DFT results

[r²SCAN+rVV10] WInO4 (Cmmm), (010) surface, 10.5 Å film: electronic density of states near the Fermi level (within about 0.2 eV) = 0.570 states/eV per atom
[r2SCAN] WC-type RuB(11-20) surface, 8.5 Å film: electronic density of states near the Fermi level (within about 0.2 eV) = 0.412 states/eV per atom
[HSE06] ScHfCu(110) surface (I4mm), 4.4 Å film: electronic density of states near the Fermi level (within about 0.2 eV) = 0.525 states/eV per atom
[r2SCAN] InAuZrTe3, thin (010)-oriented layer, about 8 Å thick (on the ordered crystal's own axes), with Tl for the outermost In: electronic density of states near the Fermi level (within about 0.2 eV) = 0.120 states/eV per atom
[LDA] Ti2MoPd (Fm-3m): electronic density of states near the Fermi level (within about 0.2 eV) = 0.494 states/eV per atom, Fermi velocity averaged over the Fermi surface = 3.590 10⁵ m/s
[HISS] LaPtAlSi2(100) surface (I4mm), 10.9 Å film: electronic density of states near the Fermi level (within about 0.2 eV) = 0.232 states/eV per atom
[PBEsol] MnFeAs(110) surface (F-43m), 7.7 Å film (remark: doubtful): electronic density of states near the Fermi level (within about 0.2 eV) = 0.803 states/eV per atom, DOS spin polarization near E_F = 54.55 %, max. atomic spin moment m_s = 2.900 μ_B
[HSE06] BaGa(11-20) surface (P63/mmc), 16.8 Å film (remark: doubtful): electronic density of states near the Fermi level (within about 0.2 eV) = 0.971 states/eV per atom
[r2SCAN] FePt4Ni3(100) surface (I4/mmm), 7.6 Å film: electronic density of states near the Fermi level (within about 0.2 eV) = 0.896 states/eV per atom, DOS spin polarization near E_F = -55.09 %, max. atomic spin moment m_s = 3.544 μ_B
[r²SCAN+SOC] Zr2Sb (I4/mmm), (100) surface, 10.2 Å film: electronic density of states near the Fermi level (within about 0.2 eV) = 0.953 states/eV per atom
[HSE06] Sc5Co4Cu(110) surface (P4/mmm), 6.5 Å film: electronic density of states near the Fermi level (within about 0.2 eV) = 0.653 states/eV per atom
[PBEsol] Ba4AsSe2(010) surface (Cmcm), 15.1 Å film (remark: doubtful): electronic density of states near the Fermi level (within about 0.2 eV) = 0.604 states/eV per atom
[HSE06] Ta5Mo4Ni (P4/mmm): electronic density of states near the Fermi level (within about 0.2 eV) = 0.557 states/eV per atom
[OFR2] Au2Ag (Cmcm): electronic density of states near the Fermi level (within about 0.2 eV) = 0.287 states/eV per atom
[LDA] Y4CuZn2Ga (R-3m): electronic density of states near the Fermi level (within about 0.2 eV) = 1.005 states/eV per atom
[BEEF-vdW] Fe2Ir(100) surface (C2/m), 4.2 Å film: electronic density of states near the Fermi level (within about 0.2 eV) = 1.250 states/eV per atom, DOS spin polarization near E_F = -29.61 %, max. atomic spin moment m_s = 2.982 μ_B
[r2SCAN] HfZr2NbN4(11-20) surface (R-3m), 6.4 Å film: electronic density of states near the Fermi level (within about 0.2 eV) = 0.474 states/eV per atom
[r2SCAN] ScAgGa(10-10) surface (P-62m), 19.2 Å film (remark: doubtful): electronic density of states near the Fermi level (within about 0.2 eV) = 0.485 states/eV per atom
[HSEsol] TaPd2(001) surface (I4/mmm), 12.5 Å film: electronic density of states near the Fermi level (within about 0.2 eV) = 0.409 states/eV per atom
[BLYP] ordered In0.2Ga0.8P0.2Sb0.8 (R3m): electronic density of states near the Fermi level (within about 0.2 eV) = 0.063 states/eV per atom
[HSE06] Heusler SmCu2In (remark: not the ground state): electronic density of states near the Fermi level (within about 0.2 eV) = 0.839 states/eV per atom, DOS spin polarization near E_F = 16.09 %
[r²SCAN+rVV10] CoSeS (P3m1), sheet, 2 layers: electronic density of states near the Fermi level (within about 0.2 eV) = 0.604 states/eV per atom
[r²SCAN+SOC] Zr2TiIr2In3(010) surface (Amm2), 19.3 Å film: electronic density of states near the Fermi level (within about 0.2 eV) = 0.513 states/eV per atom
[r2SCAN] PdAl3(100) surface (Pnma), 10.1 Å film (remark: doubtful: the cells may differ in a second way, such as a distortion that only some of them made, so their differences needn't come from the stated change): electronic density of states near the Fermi level (within about 0.2 eV) = 0.316 states/eV per atom
[OFR2] TaCoAl2 (P4/mmm): electronic density of states near the Fermi level (within about 0.2 eV) = 0.458 states/eV per atom, Fermi velocity averaged over the Fermi surface = 3.318 10⁵ m/s
[r²SCAN+SOC] TaNb2WC4 (R3m), (11-20) surface, 4.7 Å film: electronic density of states near the Fermi level (within about 0.2 eV) = 0.532 states/eV per atom
[r2SCAN] SmCoSb2(100) surface (P4/nmm), 4.3 Å film: electronic density of states near the Fermi level (within about 0.2 eV) = 0.950 states/eV per atom, DOS spin polarization near E_F = 62.30 %, max. atomic spin moment m_s = 5.567 μ_B
[WC] PtAgBi2 (P-3m1): electronic density of states near the Fermi level (within about 0.2 eV) = 0.364 states/eV per atom, Fermi velocity averaged over the Fermi surface = 7.464 10⁵ m/s
[PBEsol] NbInS2, thin (11-20)-oriented layer, about 8 Å thick: electronic density of states near the Fermi level (within about 0.2 eV) = 0.453 states/eV per atom
[HSE12s] Pd5Zn2Si(100) surface (Pbam), 10.7 Å film: electronic density of states near the Fermi level (within about 0.2 eV) = 0.228 states/eV per atom
[rev-vdW-DF2] MgTaN2(101) surface (I41/amd), 7.7 Å film: electronic density of states near the Fermi level (within about 0.2 eV) = 0.202 states/eV per atom
[rev-vdW-DF2] AuCu(110) surface (Pm-3m), 4.3 Å film (remark: doubtful): electronic density of states near the Fermi level (within about 0.2 eV) = 0.376 states/eV per atom